Ba2La5As3S4 [I4/mmm]; r2SCAN meta-GGA; formation energy per atom -2.2 eV/atom
ZrSiSe [I4/mmm]; r2SCAN+rVV10; G-modulus 71 GPa; tensile modulus 174 GPa
Li2CaHf2N4 [R-3m]; HSE06 hybrid DFT; calculated min. direct gap 2.94 eV; calculated Eg (with SOC) 2.00 eV
Sr6Zr2SnO10S2 [P-1]; r2SCAN meta-GGA; density ρ 4.98 g/cc; decomposition energy (negative if stable) 17 meV per atom; atomization energy per atom 5.89 eV/atom
SnIrTe [P21/c], neutral Sn vacancy; r2SCAN+rVV10; change in net magnetic moment per vacancy 0.04 Bohr magnetons
Cl3 Ge1 Tl1 [Pna2₁]; r2SCAN+rVV10, without spin-orbit coupling, over all directions; me* 0.94 m_0
NiAlGe [F-43m]; r2SCAN meta-GGA; G-modulus 59 GPa; tensile modulus 155 GPa
Ag2 Mg1 Se4 Si1 [I4̄2m]; r2SCAN+rVV10; magnetization M 0.0 μ_B/atom
Cu1 O6 Y3 [P1̄]; r2SCAN+U; G-modulus 68 GPa; tensile modulus 178 GPa
thortveitite-type scandium pyrogermanate [C2/m]; r2SCAN meta-GGA; calculated VBM–CBM gap 5.1 eV
H2 La1 Rh1 Ru1 [C2/c]; r2SCAN meta-GGA; calculated VBM–CBM gap 0.0 eV
Bi3 La6 Rh1 Se2 [C2/m]; r2SCAN meta-GGA (remark: the magnetic order is undecided); magnetization M 0.2 μ_B/atom
Ni3Ru2Al6 [Immm]; r2SCAN meta-GGA; magnetization M 0.0 μ_B/atom
C1 Nb1 Ta1 [Pca2₁], neutral C vacancy defect (VC), C-rich; r2SCAN meta-GGA; E_f 2.9 eV
Mo1 O3 V1(0001) [R3̄], on: cation; r2SCAN+U; H₂O adsorption energy at a metal or metalloid cation site -0.86 eV; NH₃ adsorption energy at a metal or metalloid cation site -0.92 eV; adsorption energy difference (H₂O minus NH₃) at a metal or metalloid cation site 0.06 eV
As1 Co3 Mn2 [P3̄m1]; r2SCAN meta-GGA; G-modulus 100 GPa; tensile modulus 258 GPa
Be1 Br6 Pt1 [P1], Li incorporated on the Be sublattice (LiBe); r2SCAN+rVV10, against HSE06's band edges (remark: relaxed again to a volume 8% smaller than its try's); donor level below the CBM 1.91 eV; energy of the defect's acceptor level (E_VBM = 0) 0.94 eV; trap depth of the deepest defect level, relative to the nearest band edge 0.94 eV
Cs1 S12 Se4 Zr18 [Cmm2]; r2SCAN meta-GGA; formation energy per atom -1.6 eV/atom
Cl1 Nb1 S3 Se2 W2 [Pm]; r2SCAN+rVV10; magnetization M 0.0 μ_B/atom
Bi1 Li5 Mg1 O16 Sn5 [C222₁]; r2SCAN meta-GGA; bulk modulus 91 GPa
lutetium scandate (LuScO₃) [Ibca]; r2SCAN meta-GGA; formation energy per atom -3.8 eV/atom
Cu2 Mo3 Se8 Ti1 [R3̄m]; r2SCAN+rVV10; density ρ 6.89 g/cc; decomposition energy (negative if stable) 102 meV per atom; atomization energy per atom 4.43 eV/atom
O9 Tl1 V3 [C2/c]; r2SCAN meta-GGA; formation energy per atom -2.2 eV/atom
Ru2 Sc1 Si2 [I4/mmm]; r2SCAN+rVV10; formation energy per atom -0.8 eV/atom
VRu3Ir2 [Cmcm]; r2SCAN meta-GGA; net transport spin polarization along the majority-spin direction 0.00 %; ωp,min over all directions 3.83 eV; highest Drude plasma frequency along any direction 4.77 eV; ρλ 11.4 10⁻¹⁶ Ω m²; best-axis resistivity scaling figure of merit ρ0 × λ 10.0 10⁻¹⁶ Ω m²; ρλ figure of merit along the least favorable axis 15.7 10⁻¹⁶ Ω m²
Ge2 Te5 Y2 [P3̄m1]; r2SCAN+D4; density ρ 5.68 g/cc; decomposition energy (negative if stable) 96 meV per atom
Li2Ni5O6 [P-3m1]; r2SCAN+U+rVV10; atomic volume 9 Å³ per atom
W2ReRh3 [P21/m]; r2SCAN meta-GGA; average energy of a set of vacancies 3.04 eV
Pt2 Ra1(112̄2) [P6/mmm]; r2SCAN+rVV10; γ_surf 1.2 J/m²
Nb1 O16 Tl2 V5 [P2₁/m]; r2SCAN meta-GGA; density ρ 4.90 g/cc; decomposition energy (negative if stable) 24 meV per atom; atomization energy per atom 5.69 eV/atom
Ba1 Cu1 La1 O6 Ti1 [Pma2]; r2SCAN+U; magnetization M 0.0 μ_B/atom
Co1 O4 V1 [P2/c]; r2SCAN+U; formation energy per atom -1.8 eV/atom